Simulation summary

HSE06 hybrid DFT run on Cs2GeClBr5 (I4mm, tetragonal) finished: average electron effective mass = 0.52 m0
SOGGA run on ferroelectric LiTaO3 (R3c, rhombohedral), under +3.38% shear between [0001] and [11-20] finished: average electron effective mass = 0.85 m0
HSE06 hybrid DFT run on N-Nb2O5, under biaxial strain of +2% in the (001) plane finished: average electron effective mass = 0.81 m0 [experiment: Nb2O5 (α): electron mass 4 m_e (oxygen-deficient, n-type, Seebeck effect)]
r2SCAN meta-GGA run on MgAl2Se4 (Ama2) finished: average electron effective mass = 0.25 m0
r2SCAN meta-GGA run on RbI (R3m, rhombohedral) finished: average electron effective mass = 0.35 m0 [experiment: RbI (phase not stated): electron mass 0.72 m_e (polaron mass, at 5 K or lower, cyclotron resonance)]
HSE06 hybrid DFT run on Sr2HfSe4 (P21/m, monoclinic), in the unit cell of Ba2HfSe4 (remark: doubtful) finished: average electron effective mass = 0.67 m0
WC run on Li9NO3 (Pm-3m, cubic) finished: average electron effective mass = 0.45 m0
DFT-LDA run on Al6Se5S (P3m1, trigonal), under biaxial strain of -3% in the (0001) plane finished: average electron effective mass = 0.53 m0
GLLB-SC run on HgTl2PbBr4 (C2/m, monoclinic) finished: average electron effective mass = 0.38 m0
DFT-LDA run on C22H8NiO6S12 (P21/c, monoclinic), at p = 3 GPa (remark: doubtful) finished: average electron effective mass = 2.06 m0
optB86b-vdW run on CSe2 (P42/mnm, tetragonal), at p = 3 GPa finished: average electron effective mass = 0.66 m0
DFT (PBEsol) run on WMoO6, sheet, +1.6% biaxial strain in its plane finished: average electron effective mass = 0.60 m0
SCAN run on KBe2BO3F2 (R32) finished: average electron effective mass = 0.58 m0
WC run on B2Al4As5P (P3m1, trigonal) (remark: doubtful: the gap is so narrow that the bands may be inverted) finished: average electron effective mass = 0.11 m0
r2SCAN meta-GGA run on tetragonal SrSnO3, -3.6% uniaxial strain parallel to [110] finished: average electron effective mass = 0.31 m0
TASK run on Sn2H2Cl4 (P21/c, monoclinic) (remark: doubtful) finished: average electron effective mass = 2.26 m0
HSE06 hybrid DFT run on BaSn2Te3 (P-3m1, trigonal) finished: average electron effective mass = 0.26 m0
r2SCAN+D3(BJ) run on CBr2Se4 (Pna21), +1.5% uniaxial strain along [010] (remark: doubtful: it relaxed to a cell whose proportions differ from the given one's by over 8%) finished: average electron effective mass = 0.53 m0
DFT (PBEsol) run on AgInSe2 (P42/m, tetragonal), +0.5% uniaxial strain parallel to [100] finished: average electron effective mass = 0.40 m0
OFR2 run on Al2PAs (Pmn21), +2.4% uniaxial strain along [010], other dimensions held finished: average electron effective mass = 0.33 m0
HSE06+D3(BJ) run on C6H11F6N2P (P21/c, monoclinic) finished: average electron effective mass = 3.37 m0
DFT (PBEsol) run on ScInAl2N4 (Cmmm) finished: average electron effective mass = 0.33 m0
DFT (PBEsol) run on MgMnSe2 (P-4m2, tetragonal), under biaxial strain of +2% in the (001) plane (remark: doubtful) finished: average electron effective mass = 1.95 m0
HSE06 hybrid DFT run on cubic AgTaO3 (remark: doubtful) finished: average electron effective mass = 0.42 m0
optB88-vdW run on COS (R3m, rhombohedral), at p = 4.5 GPa finished: average electron effective mass = 1.45 m0
DFT-LDA run on AlInS3 (R3m) finished: average electron effective mass = 0.19 m0
DFT-LDA run on CsZn2I5 (C2, monoclinic) finished: average electron effective mass = 0.34 m0
DFT (PBEsol) run on PbHfSiO5 (C2/c, monoclinic), biaxially strained by +1.5% in the (100) plane, cell otherwise fixed (remark: doubtful) finished: average electron effective mass = 1.39 m0
DFT (PBEsol) run on high-pressure orthorhombic FeP4 finished: average electron effective mass = 0.58 m0
PBEsol+D3(BJ) run on α-CF4 (C2/c, monoclinic) finished: average electron effective mass = 1.23 m0
TASK run on LiAlSe2 (Aem2, orthorhombic) finished: average electron effective mass = 0.40 m0
DFT-LDA run on C5H3IN2O2 (P1, triclinic), at p = 4 GPa (remark: doubtful) finished: average electron effective mass = 1.33 m0